{"compound": "(110)-oriented scandium monosilicide surface", "space_group": "Cmcm, orthorhombic", "system": "outer planes as cut: Sc/Si/Si/Sc at depths of 0.0/1.0/1.6/2.7 Å, axes: 4.0 × 9.9 × 3.7 Å", "method": "optB88-vdW//rev-vdW-DF2", "remark": "not checked against measurements", "surface energy γ [J m⁻²]": 1.95}
{"compound": "CrB-type tungsten monoboride", "system": "r2SCAN-relaxed structure, c < a < b", "method": "DFT-r2SCAN", "resistivity–mean free path product for transport along a, constant-λ approximation [×10⁻¹⁶ Ω m²]": 8.93, "(ρ₀λ)_b, constant mean free path [×10⁻¹⁶ Ω m²]": 7.64, "ρλ along the c axis at constant λ [×10⁻¹⁶ Ω m²]": 5.68, "ρλ product (constant mean free path, from the direction-averaged conductivity) [×10⁻¹⁶ Ω m²]": 7.16}